Calculated properties

According to ωB97M-V//ωB97X-D3(BJ), the gas-phase ion-pair formation e⁻ + Pt(MeCp)Me3 → PtMe3⁺ + MeCp⁻ + e⁻ (remark: not checked against measurements) has a thermochemical onset at 0 K of 8.24 eV.

According to ωB97M-V//ωB97X-D3(BJ), the gas-phase dissociative electron attachment e⁻ + CuCp(SMe2) → Cu(SMe2)⁻ (as loosely held pieces) + Cp (remark: not checked against measurements; a ground state's spin is unsure) has a thermochemical onset at 0 K of 2.57 eV.

According to ωB97M-V//ωB97X-D3(BJ), the reaction SeO(OH)(g) + e⁻ → Se(OH)⁺(g) + O⁻(g) + e⁻ (remark: not checked against measurements) has a thermochemical onset at 0 K of 11.70 eV.

According to B2GP-PLYP-D3(BJ)//ωB97X-D3(BJ), the gas-phase dissociative electron attachment e⁻ + Ti(SiH3)(OMe)3 → Ti(OMe)3⁻ + SiH3 (remark: not checked against measurements) has a thermochemical onset at 0 K of 2.22 eV.